First-principles data

Q: What does r2SCAN give for the (110) surface of B2 NiGa (Pm-3m) (ending in NiGa over NiGa)?
A: The displacement of surface gallium atoms away from the middle of the slab is 0.14 Å and the displacement of surface nickel atoms away from the middle of the slab is -0.10 Å.

Q: What does r2SCAN give for monoclinic Ru2Y2Si2C(100) surface (C2/m, monoclinic) (terminated by a half layer of C, with Y beneath)?
A: The displacement of surface carbon atoms away from the middle of the slab is -0.34 Å.

Task: estimate the r2SCAN result for triclinic ReCaBa2O6(111) surface (P-1, triclinic) (terminated by a half layer of Ca, with Ba beneath).
Answer: displacement of surface calcium atoms away from the middle of the slab -0.14 Å

Task: estimate the r2SCAN result for the (10-11) surface of LuCuO2 (P63/mmc) (ending in half a plane of Lu over O).
Answer: displacement of surface lutetium atoms away from the middle of the slab -0.28 Å

Q: What does r2SCAN give for the (0001) surface of MoNiP2 (P63/mmc) (ending in half a plane of Ni over P)?
A: The displacement of surface nickel atoms away from the middle of the slab is -0.24 Å.

Task: estimate the r2SCAN result for the (001) surface of ErPdP (Pnma) (ending in Pd over P).
Answer: displacement of surface palladium atoms away from the middle of the slab -0.27 Å

Q: What does r2SCAN give for the (201) surface of NdHO (P4/nmm) (ending in H3O3 over HO)?
A: The displacement of surface hydrogen atoms away from the middle of the slab is 0.10 Å and the displacement of surface oxygen atoms away from the middle of the slab is -0.16 Å.

Task: estimate the r2SCAN result for trigonal In3Pd2(10-10) surface (P-3m1, trigonal) (terminated by a half layer of In, with PdIn beneath).
Answer: displacement of surface indium atoms away from the middle of the slab 0.00 Å